Computed values

When HfRhNiSn (F4̄3m, cubic) is calculated with r²SCAN, the lattice constant a is 6.360 Å. We ran TM on C substituting for S in Hf2S (P63/mmc) (1 in 8) and found that its average DOS within approximately ±0.4 eV of the Fermi level is 0.371 states/eV per atom. We ran rev-vdW-DF2 on the Pb_Ge defect in Hf₂Ge (I4/mcm, tetragonal) (1 in 8) and found that its average DOS within approximately ±0.4 eV of the Fermi level is 0.447 states/eV per atom. When the neutral I_S defect (site 1 of 2) in ZrS₂I₂ (C2/m, monoclinic) (30-atom cell, from the pure elements) is calculated with DFT-LDA (remark: doubtful: it includes the strain energy of another functional's geometry), the E_form is 0.65 eV. When the As_Sb defect in Au₃Sb₂ (Ibam, orthorhombic) (1 in 12) is calculated with SOGGA11 (remark: doubtful: it includes the strain energy of another functional's geometry), the substitutional energy is 0.49 eV. When a freestanding sheet of NbMo₂SSe₅ (Cm, monoclinic) (1 layer) is calculated with HSE06+D3(BJ) (remark: doubtful), the WF is 5.67 eV. We ran HSE on CdZnTe₂ (Pmc2₁, orthorhombic) and found that its theoretical bandgap is 1.77 eV. When Sc substituting for Ti in L12 TiPd3 (Pm-3m) (25% Sc) is calculated with WC (remark: doubtful: the average over energy may be far from the value at the Fermi level itself, and can even change the other way), the average DOS within approximately ±0.4 eV of the Fermi level is 0.265 states/eV per atom.